First-principles data

Al2SSe2 [Cm]; DD-RSH-CAM; theoretical band gap Eg 2.80 eV
Mg3Cd2O5 [Immm]; DFT (PBEsol); theoretical band gap Eg 1.34 eV
KSePTe [Cc]; M06; theoretical band gap Eg 2.45 eV
Ba3Sb2O8 [No. 166], biaxial ε∥ = +1.2%, (0001) plane; DSH; theoretical band gap Eg 6.44 eV
CaCd2ZnSe4 [No. 160], at a pressure of 4 GPa; GW (G0W0 from r2SCAN); theoretical band gap Eg 2.05 eV
Pt5Ag [No. 65]; SCAN+rVV10; theoretical band gap Eg 0.00 eV
Ba2BO3Br [No. 164]; HSE06 hybrid DFT; theoretical band gap Eg 4.94 eV
K2LuGaO4 [No. 10], fixed K2LuInO4 cell; HSE06 hybrid DFT; theoretical band gap Eg 3.65 eV